First-principles data

formula & case & functional & remark & result \\
\hline
InGaZnO$_4$ with an amorphous structure & Zn atom (bonded to 3 O; 3.16 Å from the defect) at an O vacancy holding one H (charge -1; as H on metal; the missing O was bonded to 3 In and 1 Zn; nearest metals Zn at 1.5 Å, Zn at 1.7 Å, Zn at 1.8 Å, Zn at 2.4 Å and Zn at 3.2 Å) & HSE06 on r2SCAN geometries & such values missed their lab check; a learned potential made the glass; metals trap two of the electrons, and in HSE06 such forms are almost never as stable as charge +1; includes a lasting rearrangement of the glass & quadrupole coupling C_Q of ⁶⁷Zn 51.1 MHz \\
non-crystalline In-Zn oxide of metal composition In:Zn = 1:3 & Zn atom (bonded to 4 O at 1.90 to 2.10 Å), defect-free, melt-quenched sample 2 & r2SCAN with semicore states & such values missed their lab check; a learned potential made the glass & quadrupole coupling C_Q of ⁶⁷Zn -27.9 MHz \\
amorphous In-Ga-Zn oxide (In:Ga:Zn = 1:1:2) & Zn atom (bonded to 5 O; 3.33 Å from the defect) at interstitial H (charge +1; as a hydroxyl; nearest metals In at 2.5 Å, In at 2.6 Å, Zn at 2.7 Å, In at 2.8 Å and Zn at 2.8 Å) & HSE06 on r2SCAN geometries & such values missed their lab check; a learned potential made the glass & quadrupole coupling C_Q of ⁶⁷Zn -6.1 MHz \\
a-InGaZnO (In:Ga:Zn = 2:1:2) & Zn atom (bonded to 4 O; 3.97 Å from the defect) at interstitial H (charge +1; as a hydroxyl; nearest metals Zn at 2.4 Å, Zn at 2.5 Å, In at 2.8 Å, Ga at 3.0 Å and In at 3.1 Å) & r²SCAN & such values missed their lab check; a learned potential made the glass; the sign means little, as η is near 1 & quadrupole coupling C_Q of ⁶⁷Zn -27.7 MHz; field-gradient asymmetry η 0.91 \\
a-InGaZnO (In:Ga:Zn = 5:1:3) & Zn atom (bonded to 4 O; 3.95 Å from the defect) at an O vacancy holding two H (charge +2; as one H on metal and a hydroxyl; the missing O was bonded to 3 In and 1 Ga; nearest metals Ga at 1.8 Å, In at 2.3 Å, In at 2.3 Å, In at 2.3 Å and In at 3.5 Å) & r²SCAN & such values missed their lab check; a learned potential made the glass & quadrupole coupling C_Q of ⁶⁷Zn 22.8 MHz; field-gradient asymmetry η 0.37 \\
a-InGaZnO (In:Ga:Zn = 5:1:6) & Zn atom (bonded to 4 O; 3.42 Å from the defect) at an O vacancy holding one H (charge +1; as H on metal; the missing O was bonded to 2 In and 2 Zn; nearest metals Zn at 2.2 Å, In at 2.2 Å, Zn at 2.6 Å, Zn at 2.6 Å and In at 2.7 Å) & LAK on r2SCAN geometries & such values missed their lab check; a learned potential made the glass & quadrupole coupling C_Q of ⁶⁷Zn -13.1 MHz \\
a-InGaZnO (In:Ga:Zn = 1:1:4) & Zn atom (bonded to 4 O; 3.94 Å from the defect) at an O vacancy holding one H (charge -1; as H on metal; the missing O was bonded to 1 In, 1 Ga and 1 Zn; nearest metals Ga at 2.0 Å, In at 2.1 Å, Zn at 2.4 Å, In at 3.2 Å and Zn at 3.5 Å) & r²SCAN & such values missed their lab check; a learned potential made the glass; it may ionize in a larger cell; metals trap two of the electrons, and in HSE06 such forms are almost never as stable as charge +1; the sign means little, as η is near 1 & quadrupole coupling C_Q of ⁶⁷Zn -14.5 MHz; field-gradient asymmetry η 0.95 \\
non-crystalline Ga-Zn oxide of metal composition Ga:Zn = 1:1 & Zn atom (bonded to 4 O at 1.97 to 2.03 Å), defect-free, melt-quenched sample 2 & r2SCAN with semicore states & such values missed their lab check; a learned potential made the glass & quadrupole coupling C_Q of ⁶⁷Zn 11.0 MHz \\
a-InGaZnO (In:Ga:Zn = 3:1:2) & Zn atom (bonded to 3 O at 1.86 to 2.18 Å), defect-free, melt-quenched sample 3 & r2SCAN with semicore states & such values missed their lab check; a learned potential made the glass & quadrupole coupling C_Q of ⁶⁷Zn -47.5 MHz \\
amorphous In-Ga-Zn oxide (In:Ga:Zn = 1:3:6) & Zn atom (bonded to 4 O; 3.85 Å from the defect) at interstitial H (charge -1; as H on metal; nearest metals Zn at 1.6 Å, Zn at 1.7 Å, Ga at 2.3 Å, Zn at 2.9 Å and Zn at 3.0 Å) & HSE06 on r2SCAN geometries & such values missed their lab check; a learned potential made the glass; usually not the lowest form at this charge & quadrupole coupling C_Q of ⁶⁷Zn 32.3 MHz \\
a-InGaZnO (In:Ga:Zn = 1:2:1) & Zn atom (bonded to 4 O at 1.93 to 2.35 Å), defect-free, melt-quenched sample 1 & r²SCAN & such values missed their lab check; a learned potential made the glass & quadrupole coupling C_Q of ⁶⁷Zn 38.1 MHz; field-gradient asymmetry η 0.33 \\
non-crystalline Ga-Zn oxide of metal composition Ga:Zn = 1:5 & Zn atom (bonded to 4 O; 3.74 Å from the defect) at an O vacancy holding two H (charge 0; as two H on metals; the missing O was bonded to 4 Zn; nearest metals Zn at 1.7 Å, Zn at 1.8 Å, Zn at 2.8 Å, Zn at 2.9 Å and Zn at 3.7 Å) & r²SCAN & such values missed their lab check; a learned potential made the glass; the sign means little, as η is near 1 & quadrupole coupling C_Q of ⁶⁷Zn -21.1 MHz; field-gradient asymmetry η 0.96 \\
non-crystalline In-Zn oxide of metal composition In:Zn = 1:2 & Zn atom (bonded to 4 O; 2.54 Å from the defect) at an O vacancy (charge 0; the missing O was bonded to 1 In and 3 Zn; nearest metals In at 1.9 Å, Zn at 2.0 Å, Zn at 2.5 Å, Zn at 2.6 Å and Zn at 3.3 Å) & LAK on r2SCAN geometries & such values missed their lab check; a learned potential made the glass; the structure isn't a minimum in HSE06; includes a lasting rearrangement of the glass & quadrupole coupling C_Q of ⁶⁷Zn 35.3 MHz \\
a-InGaZnO (In:Ga:Zn = 4:2:3) & Zn atom (bonded to 4 O at 1.91 to 2.00 Å) (the lower in coupling of 2 such), defect-free, melt-quenched sample 3 & HSE06 on r2SCAN geometries & such values missed their lab check; a learned potential made the glass; the sign means little, as η is near 1 & quadrupole coupling C_Q of ⁶⁷Zn 13.3 MHz \\
non-crystalline In-Zn oxide of metal composition In:Zn = 1:1 & Zn atom (bonded to 4 O at 1.88 to 2.30 Å), defect-free, melt-quenched sample 2 & LAK on r2SCAN geometries & such values missed their lab check; a learned potential made the glass & quadrupole coupling C_Q of ⁶⁷Zn 30.4 MHz \\
a-InGaZnO (In:Ga:Zn = 4:1:1) & Zn atom (bonded to 4 O at 1.92 to 2.01 Å), defect-free, melt-quenched sample 1 & LAK on r2SCAN geometries & such values missed their lab check; a learned potential made the glass; the sign means little, as η is near 1 & quadrupole coupling C_Q of ⁶⁷Zn -15.9 MHz \\